Simulation summary

compound	space group	system	theory	remark	result
aqueous GeH₂(SiH₃)-OH + H₂O₂ reaction (Ge–O cleaved, etchant O–O bond preserved, SiGe cluster model)	-	3 additional explicit water molecules, 1 M etchant, associative mechanism	LC-ωPBE-D3(BJ)/SMD//B3LYP-D4	this method missed its lab check; the change with temperature is unreliable	log10 k (Eyring, per bond, k in s⁻¹, 80 °C, 1 M etchant) -2.6
interstitial iron within the layer of free-standing single-layer 1T-SnS₂	-	-	DFT-HSE06	the same atoms are lower as another defect; such sites, shapes and spins missed their lab check	total spin magnetisation (q = +1) 3 Bohr magnetons; nearest-neighbor distance of the Fe atom (to S) in the +1 charge state 2.19 Å; Bader net charge on iron in charge state +1 0.77 e; nearest-neighbor distance of the Fe atom (to S) in the 0 charge state 2.21 Å; Bader net charge on iron in charge state 0 0.70 e
amorphous 2:1:2 indium-gallium-zinc oxide	-	In atom (neighbours O at 2.10, 2.13, 2.18, 2.34 and 2.46 Å; H at 1.92 Å; nearest metal In at 3.07 Å; 1.92 Å from the defect) at an O vacancy holding two H (charge +2; as one H on metal and a hydroxyl; the missing O was bonded to 2 In and 2 Zn; nearest metals In at 2.2 Å, In at 2.6 Å, Zn at 2.7 Å, Zn at 3.0 Å and In at 3.8 Å)	HSE06 ΔSCF on r2SCAN geometries	not checked against measurements; a learned potential made the glass; the structure isn't a minimum in HSE06; without the cell's charged background, about 0.2 eV higher per unit of positive charge	In 3d XPS binding energy shift vs. the mean over In atoms in the defect-free film 0.17 eV
titanium diboride	#191	hydrogen trapped by the titanium vacancy, H neighboring 1 B, incl. Ti vacancy formation, μ_H from H₂(g), μ_Ti from pure Ti	PBEsol on rescaled r2SCAN geometries	not checked against measurements	solution energy E_sol excluding zero-point energy 5.68 eV; ΔE_sol (with r2SCAN ZPE correction) 5.75 eV
zero-bias junction of FE Hf₀.₅Zr₀.₅O₂(001) (Pca2_1) with Hf-terminated HfN(111) on both sides	-	8 cation planes thick, ordered alloy, rock-salt HfN strained to fit the film, abrupt single-domain model, polarization counted from cubic fluorite, at the interface that the polarization points away from	r2SCAN+rVV10	not checked against measurements; the electrode is strained by up to 5.3%; the film became distorted at an interface	density of atomic contacts across the interface between film-side O and electrode-side Hf 22.7 per nm²; length of the shortest contact between oxygen in the film and hafnium in the electrode 2.18 Å; ⟨d⟩ of O(film)–Hf(electrode) contacts 2.25 Å; Hf–Hf contact density across the film/electrode interface 12.6 per nm²; length of the closest film–electrode Hf···Hf contact 3.03 Å; mean interatomic distance for film–electrode Hf···Hf contacts 3.51 Å
3C-silicon carbide	-	La_Si, neutral charge state with 1 unpaired electron	DFT-PBEsol	from a small supercell, whose images affect the defect strongly; sensitive to a small gap between the defect's levels	on-site force constant of La along the softest direction 14.3 eV/Å²; on-site force constant of La along the intermediate principal axis 14.3 eV/Å²; largest eigenvalue of the on-site force-constant matrix of La 21.7 eV/Å²
the gas-phase silylation MoO2Cl2 + SiH4 → MoO2(SiH3)Cl + HCl	-	-	ωB97M-V//ωB97X-D3(BJ)	-	Eckart tunneling correction factor for the highest transition state at 100 °C 1.3; Eckart tunneling correction factor for the highest transition state at 200 °C 1.2; Eckart tunneling correction factor for the highest transition state at 300 °C 1.1; Eckart tunneling correction factor for the highest transition state at 400 °C 1.1
perfect crystal of bcc Mo	-	tensile test along the (112) normal at 0 K with fixed in-plane lattice parameters and no shear, slip prevented by using the smallest cell, tension taken as positive	DFT-PBEsol	-	σnn(ε = 0%) -0.2 GPa; σnn(ε = 3%) 11.7 GPa; σnn(ε = 6%) 21.0 GPa; σnn(ε = 9%) 27.9 GPa; σnn(ε = 12%) 33.3 GPa; σnn(ε = 15%) 37.2 GPa
fluorinated wurtzite ZnO(0001) (5.6 bridging F/nm²) after adsorption of 5.5 HF/nm²	-	1.08 nm² surface cell	r2SCAN+rVV10	a rebuilt layer, which a real surface needn't reach; from a provisional projection; the polar slab has an unscreened field	mean ICOHP before surface modification of the Zn–F and Zn–O backbonds that stay unbroken (surface Zn that binds 1 of the added F atoms) -1.59 eV; mean ICOHP of the unbroken Zn–F and Zn–O backbonds after surface modification (surface Zn bound to 1 of the added F atoms) -1.39 eV
gallium nitride	-	Cu_Ga, charge +1, spin 3/2, about C3v symmetry, nucleus: Ga with 4 N at 1.93 to 1.97 Å, 3.2 Å from the atom with the most spin, mean of 9 alike	PBEsol on HSE06 geometries	-	nuclear quadrupole coupling constant (NQCC) of gallium-69 7.55 MHz; ∫(ρ↑ − ρ↓) dV over the atom's Voronoi cell 0.005 electrons
α-In₂Se₃-structured Ga₂S₃ single layer	-	at -4% biaxial strain, in a form with sixfold metals and the middle anion moved towards a lower metal, on the polar form's lattice	DFT (LDA)	not checked against measurements	energy relative to the polar phase 45.36 meV per 5-atom cell
nickel monoaluminide	#221	Co_Ni	r2SCAN + defect scattering theory	not checked against measurements; it's magnetic in only some functionals	dilute-limit defect resistivity per at.% 1.92 μΩ cm per at.%
clean (111) face of CoSi₂ exposing a Si-Co-Si triple layer	-	reaction BuSH → C4H8* + HS* + H* (in which further bonds part too; BuSH = butanethiol), 1.10 nm² supercell	RPBE//r2SCAN+rVV10	not checked against measurements; other bonds change too	energy change of reaction from isolated reactants to adsorbed products -0.31 eV
wurtzite AlN alloyed with Li and Ti at 2.08% and 4.17% of the cation sites, respectively	-	fully relaxed Al₄₅Ti₂LiN₄₈ supercell, one special quasi-random structure	r2SCAN+rVV10	-	open-circuit LA velocity along c, vL^D 10.72 km/s
amorphous SiO2 with 4.1 OH per nm²	-	reaction O-H* + GeH4 → O-GeH3* + H2, 1.45 nm² cell	r2SCAN+rVV10	one patch of a glass that a learned potential made; the slab has a lower form	Bader charge on the reacting O atom in the transition state -1.58 e; Bader charge on the reacting Ge atom in the transition state 1.58 e
barium-doped ZrO₂ in the polar Pca2_1 phase, Ba on 3.12% of cation sites with compensating V_O on 1.56% of O sites	-	in-plane cell vectors of the polar phase's (001) plane scaled by -2% biaxial strain, own orientation of lowest energy, one special quasi-random Zr₃₁BaO₆₃ cell	DFT (LDA)	not checked against measurements	minimum pseudocubic lattice parameter 4.917 Å; second-longest pseudocubic lattice parameter 5.127 Å; longest pseudocubic lattice parameter 5.251 Å
hydrogen interstitial (H_i) in a-InGaZnO₄ quenched at a rate of 3 K/ps	-	defect charge -1, hydroxyl bridging Ga and In via its O, with bonds of 1.97 and 2.19 Å respectively, H to next O 2.08 Å	DFT-r2SCAN	a learned potential made the glass; this method's wavenumbers just missed their lab check	harmonic O–H bond-stretching wavenumber 3651 cm-1; O–H bond distance 0.969 Å; Bader net charge on hydrogen 0.58 e
β-silicon nitride	-	Nᵢ, charge +1, C1 symmetry, atom: the defect's N, with 1 N and 2 Si as neighbours	DFT-r2SCAN	the structure may be metastable in r2SCAN	single-atom spring constant k_max along the stiffest direction with all other atoms clamped 76.5 eV/Å²; on-site IFC (intermediate axis, other atoms fixed) 23.3 eV/Å²; on-site IFC (softest axis, other atoms fixed) 7.70 eV/Å²
H atom adsorbed on bare MgO(100)	-	adsorbate loading of 0.71 per nm²	RPBE-D3//r2SCAN+rVV10	not checked against measurements	E_ads (negative for stable adsorption) -0.72 eV; adsorption energy relative to ½ H₂ 1.56 eV
*CH₂C(O)CHC(CH₂)O + *O → *CH₂C(O)CHC(CH)O + *OH on Ru(10-11)	-	-	r2SCAN+rVV10//rev-vdW-DF2	not checked against measurements	reaction energy with each species adsorbed separately 0.68 eV
isolated system of two neutral strontium atoms	-	spin-polarized (unrestricted), lowest state found	scalar-relativistic MP2	unlike r2SCAN's	number of excess majority-spin electrons at a distance of 0.3 Å 2; number of excess majority-spin electrons at a distance of 0.9 Å 0.00; number of excess majority-spin electrons at a distance of 1.1 Å 0.00; number of excess majority-spin electrons at a distance of 1.2 Å 2; number of excess majority-spin electrons at a distance of 1.3 Å 2; number of excess majority-spin electrons at a distance of 1.4 Å 2
gas-phase dissociative electron attachment e⁻ + AlCl(NEtMe) → AlCl⁻ + NEtMe	-	-	ωB97M-V//ωB97X-D3(BJ)	not checked against measurements	minimum energy thermochemically required for the reaction at 0 K 1.65 eV
fluorinated silica glass (SiOF) at 7 at.% F (simulated as Si₃₆F₈O₆₈)	-	reaction Si-F + HCl → Si-Cl + HF of one molecule with one Si-F bond, one representative bond, length 1.57 Å, reacting Si center with 1 F and 3 O neighbors, departing F with 1 Si	r2SCAN on r2SCAN+rVV10 geometries	not checked against measurements; the glass is a bond-switching model	encounter complex energy relative to the infinitely separated molecule and glass -0.16 eV
WSi2	I4/mmm	C11b structure, under a constant hydrostatic pressure of 4 GPa, in tension along [001], other stresses relaxed, stress and strain counted from the hydrostatic state	DFT-r2SCAN	-	volume change at 1% tensile strain 0.6 %; volume change at 2.5% tensile strain 1.6 %; volume change at 5% tensile strain 3.2 %; volume change at 7.5% tensile strain 4.8 %